When orthorhombic dinickel germanide (spin-orbit: if heavy) is calculated with DFT-r2SCAN, the line resistivity at 8 nm linewidth and 300 K (square cross-section, r2SCAN with any spin-orbit coupling correction) is 33.3 μΩ·cm.
When LaYGa2O6 (space group R3) is calculated with DFT-r2SCAN, the theoretical density is 6.69 g cm⁻³, the formation energy ΔE<sub>cp</sub> relative to the most competing phases is 61 meV per atom and the atomization energy per atom is 6.02 eV/atom.
We ran DFT-r2SCAN on the (110) surface of Cu2CdSiTeS3 (space group Cm) and found that its surface energy per unit area is 0.45 J/m2.
When CaBi<sub>3</sub>O<sub>7</sub> (space group Pnma, orthorhombic) is calculated with r2SCAN, for the best-conducting or the mean polarisation, the photon energy at which the interband ε<sub>2</sub> reaches 1 for the best-conducting or the mean polarization is 1.22 eV and the lowest plasmon energy ħω_p (highest-conductivity or averaged polarization) is 0.85 eV.
We ran r2SCAN+U on Nb<sub>2</sub>V<sub>4</sub>O<sub>9</sub> (space group P3c1, trigonal) and found that its shear modulus of elasticity is 79 GPa and its E is 205 GPa.
We ran DFT-r2SCAN on Mn<sub>4</sub>AlSi<sub>3</sub> (space group R3, rhombohedral) and found that its cell volume per atom is 12.3 A^3/atom.
We ran r2SCAN+rVV10 on cuprous selenide (Cu<sub>2</sub>Se) (space group Pca2<sub>1</sub>, orthorhombic) and found that its incompressibility is 50 GPa.
When CaCo<sub>5</sub>O<sub>10</sub> (space group C2/c, monoclinic) is calculated with r2SCAN+U, the theoretical density is 4.41 g cm⁻³ and the formation energy ΔE<sub>cp</sub> relative to the most competing phases is 74 meV per atom.
When Cs6TaVTe8 (space group Pmn21) (temperature: 300) is calculated with r2SCAN+rVV10, the c-axis κ<sub>lat</sub> at 300 K from first-principles Boltzmann transport (r²SCAN) is 0.18 W/(m K).
We ran DFT-r2SCAN on indium monoxide (InO) (space group Pbca, orthorhombic) and found that its calculated band gap E<sub>g</sub> is 1.22 eV.
We ran DFT-r2SCAN on Al<sub>4</sub>Si<sub>3</sub>N<sub>8</sub> (space group P3m1, trigonal) and found that its ion-clamped dielectric constant is 4.25, its lowest optical phonon frequency at Γ is 166 1/cm and its wavenumber of the highest vibrational mode at the Brillouin zone center with TO–LO splitting is 1113 1/cm.
We ran PBEsol+DMFT at 600 K, paramagnetic, with an assumed rate for phonons on CuNi<sub>6</sub>O<sub>12</sub> (space group C2/m, monoclinic) (double counting: following, bands: pbesol, kelvin: 600) and found that its electrical resistivity ρ of the paramagnetic phase at 600 K from DMFT is 306 μΩ·cm and its thermopower S (DMFT, PM phase, 600 K) is -60 uV/K.
We ran HISS on ZnAl2SiN4 (space group I-42m) and found that its calculated HISS band gap is 5.24 eV and its offset of the lowest direct gap above the band gap calculated with HISS is 0.25 eV.
We ran DFT-r2SCAN on Rb<sub>4</sub>Pt<sub>3</sub>S<sub>5</sub> (space group R3c, rhombohedral) and found that its r2SCAN Boltzmann-transport lattice thermal conductivity κ<sub>l</sub> along the best-conducting direction at 300 K is 0.59 W/(m K).
We ran DFT-r2SCAN on BaNb7O9 (space group P4/mmm) and found that its incompressibility is 216 GPa.
We ran r2SCAN+U on Cr<sub>16</sub>O<sub>23</sub> (space group C2, monoclinic) and found that its formation energy is -2.29 eV/atom.